Calculated properties

Q: What does AM05 give for B substituting for C (site 5 of 5) in Hf2Si3C5 (P3m1) (1 in 15)?
A: The computed maximum gap around the Fermi energy is 0.838 eV and the computed E_LUMO − E_HOMO is 0.000 eV.

Task: estimate the DFT-PBEsol result for Ta2NbN3 (Amm2).
Answer: E_f -1.37 eV/atom

Task: estimate the HSE06@PBE result for Ga₃Al₂P₂As₃ (100) (Imm2, orthorhombic) (4.0 Å film).
Answer: ionization potential (IP) 5.98 eV

Q: What does PW91 give for Zn incorporated on the Sn sublattice in Cu₃Sn (P6₃/mmc, hexagonal) (1 in 6)?
A: The density of states N(E) averaged over approximately E_F ± 0.4 eV is 0.282 states/eV per atom.

Q: What does vdW-DF-cx give for W incorporated on the Ta sublattice in M-type LuTaO₄ (1 in 4)?
A: The total magnetization of the cell is 1 μ_B and the highest spin moment of any atom is 0.693 μ_B.

Task: estimate the DFT-PBEsol result for a neutral Mg interstitial in wurtzite MgSe (36-atom cell).
Answer: computed maximum gap around the Fermi energy 2.043 eV and computed E_LUMO − E_HOMO 0.570 eV
Experimentally, undoped MgSe (zinc blende, F-43m) has a band gap of 4.05 eV (300 K).

Task: estimate the PBE+rVV10L result for a neutral W-on-Nb antisite in NbW2CN2 (P-6m2) (24-atom cell).
Answer: density of states N(E) averaged over approximately E_F ± 0.4 eV 0.319 states/eV per atom

Task: estimate the DFT-PBE result for PbSnSSe (112̄0) (R3m, rhombohedral) (6.4 Å film).
Answer: surface energy γ 0.35 J/m2

Task: estimate the r2SCAN+rVV10 result for the (001) surface of LuNbO4 (P2/c) (7.8 Å film).
Answer: electron affinity 3.71 eV

Task: estimate the DFT-PBEsol result for a thin film exposing the (001) face of Sr₂PdO₃ (about 13 Å thick).
Answer: electron affinity 2.59 eV

Q: What does DFT-PBEsol give for O incorporated on the F sublattice (site 4 of 4) in GaAl₂F₉ (Cmmm, orthorhombic) (1 in 18)?
A: The computed maximum gap around the Fermi energy is 3.865 eV and the computed E_LUMO − E_HOMO is 0.666 eV.

Task: estimate the DFT-PBE result for Si₂GeC (P4̄m2, tetragonal).
Answer: density of states N(E) averaged over approximately E_F ± 0.4 eV 0.142 states/eV per atom